Crystal & Symmetry & Case & Functional & Remark & E_surf [J/m2] \\
\hline
Sc3CoCu2 & Cmmm & (010) surface, 6.7 Å film & PBEsol & - & 1.4 \\
TaW2Mo & Fm-3m & (110) surface, 6.7 Å film & EAM (force field) & - & 2.3 \\
tetragonal TaFr2OCl5 (100) & No. 107 & film 14.2 angstroms in thickness & PET-MAD-S 1.6 (machine-learned potential) & - & 0.2 \\
trigonal Sn2Sc6O (0001) & No. 164 & film 20.4 angstroms in thickness & LDA & doubtful: it includes the strain energy of another functional's geometry & 1.6 \\
tetragonal ordered Cd0.2Hg0.8Se0.4Te0.6 (100) & No. 119 & film 6.8 angstroms in thickness & HSE06 & doubtful: it includes the strain energy of another functional's geometry & 0.2 \\
hexagonal SnZnYb (10-10) & No. 186 & film 8.0 angstroms in thickness & MACE-MPA-0 (machine-learned potential) & - & 1.1 \\
orthorhombic ordered AlP0.5As0.5 (100) & No. 29 & film 3.4 angstroms in thickness & PET-OMat-S (machine-learned potential) & - & 0.4 \\
tetragonal CeSi2 (110) & No. 141 & film 10.0 angstroms in thickness & optB86b-vdW & doubtful: it includes the strain energy of another functional's geometry & 1.2 \\
Pb4SnSe2Te3 & Imm2 & (010) surface, 12.6 Å film & HISS & doubtful: it includes the strain energy of another functional's geometry & 0.1 \\
tetragonal ordered CuIn0.5Al0.5Te2 (100) & No. 82 & film 12.2 angstroms in thickness & PBEsol & - & 0.6 \\
tetragonal Ag3RuSc4 (110) & No. 123 & film 11.5 angstroms in thickness & PBEsol & - & 1.4 \\
tetragonal Rh4VMg3 (110) & No. 123 & film 6.5 angstroms in thickness & HSE06 & doubtful: it includes the strain energy of another functional's geometry & 1.7 \\
tetragonal CoRh (001) & No. 141 & film 12.9 angstroms in thickness & r²SCAN & doubtful & 2.3 \\
hexagonal NiMn3 (10-10) & No. 194 & film 8.5 angstroms in thickness & vdW-DF2 & doubtful: it includes the strain energy of another functional's geometry & 2.1 \\
monoclinic CdTlRbSe2 (010) & No. 12 & film 4.4 angstroms in thickness & HISS & doubtful: it includes the strain energy of another functional's geometry & 0.2 \\
orthorhombic W2Si (010) & No. 70 & film 8.4 angstroms in thickness & N12 & doubtful: it includes the strain energy of another functional's geometry & 2.9 \\
Sc5Ru4Rh & P4/mmm & (110) surface, 4.5 Å film & r²SCAN & - & 1.9 \\
Pb5S2SeTe2 & C2/m & (010) surface, 4.4 Å film & PBEsol & - & 0.3 \\
monoclinic ordered PbSnSe0.5Te1.5 (010) & No. 12 & film 11.1 angstroms in thickness & LDA & doubtful: it includes the strain energy of another functional's geometry & 0.5 \\
Zn2SnO4 & Cmmm & (110) surface, 9.6 Å film & SevenNet-0 (machine-learned potential) & - & 0.4 \\
tetragonal Au3Ca2Sr (110) & No. 123 & film 10.3 angstroms in thickness & PBEsol & - & 0.7 \\
rhombohedral Al2InBAs4 (11-20) & No. 160 & film 3.9 angstroms in thickness & r²SCAN & - & 0.4 \\
LaAgOSe & P4/nmm & (100) surface, 4.1 Å film & HSE06 & - & 0.6 \\
orthorhombic In6Mg2Sr (100) & No. 71 & film 6.7 angstroms in thickness & r²SCAN & doubtful: the cells may differ in a second way, such as a distortion that only some of them made, so their differences needn't come from the stated change & 0.7 \\
monoclinic Sr4SbBr5 (010) & No. 12 & film 9.2 angstroms in thickness & PET-OMat-S (machine-learned potential) & - & 0.3 \\
monoclinic ZrY5Sb6 (010) & No. 12 & film 6.4 angstroms in thickness & PET-MAD-S 1.6 (machine-learned potential) & - & 1.2 \\
orthorhombic RhZrMg (001) & No. 62 & film 8.2 angstroms in thickness & PET-MAD-S 1.6 (machine-learned potential) & - & 1.9 \\
tetragonal CuSrAsF (100) & No. 129 & film 10.2 angstroms in thickness & HSE06 & doubtful: it includes the strain energy of another functional's geometry & 0.6 \\
monoclinic GaI2 (100) & No. 5 & film 20.6 angstroms in thickness & rMS-RPBEl & doubtful: it includes the strain energy of another functional's geometry & 0.0 \\
trigonal Ir3Si2 (11-20) & No. 164 & film 7.9 angstroms in thickness & HSE06 & doubtful: it includes the strain energy of another functional's geometry & 2.5 \\
La2Ir2Pt2P3 & I-4m2 & (100) surface, 4.1 Å film & PBEsol & - & 1.6 \\
tetragonal SnNi2La2 (100) & No. 127 & film 3.7 angstroms in thickness & PBEsol & - & 1.2 \\